{"compound": "SnSO", "space_group": "P213", "method": "TPSS", "median of the energy distribution of optical transitions [eV]": 3.943}
{"compound": "LaAg5", "space_group": "P6/mmm", "system": "Cu substituting for Ag (6-fold site), 1 in 30", "method": "hybrid DFT (HSE06)", "substitution energy [eV]": 0.19}
{"compound": "MgHg2ZnTe4", "space_group": "R3m", "method": "hybrid DFT (HSE06)", "calculated min. direct gap [eV]": 0.726}
{"compound": "SrAu2AgGe", "space_group": "Imm2", "system": "(010) slab, 9.0-Å-thick slab", "method": "AM05", "vacuum work function [eV]": 3.35}
{"compound": "TaMoN", "space_group": "P4/nmm", "method": "SevenNet-l3i5 (machine-learned potential)", "formation energy per atom [eV per atom]": -0.81}
{"compound": "Y6RhIn2", "space_group": "P-62m", "system": "neutral Y vacancy (14-fold site), 27-atom cell, from the pure elements", "method": "PET-OMat-S (machine-learned potential)", "formation energy E_f [eV]": 1.78}
{"compound": "Ta6Mo5Co", "space_group": "Immm", "system": "(001) slab, 6.7-Å-thick slab", "method": "r2SCAN+rVV10", "electronic density of states near the Fermi level (within about 0.2 eV) [states/eV per atom]": 0.915, "spin polarization near the Fermi level [%]": -5.50, "largest local magnetic moment (spin contribution) [μB]": 1.642}
{"compound": "TiNb2C2", "space_group": "C2/c", "method": "DFT (r2SCAN)", "electronic density of states near the Fermi level (within about 0.2 eV) [states/eV per atom]": 0.583}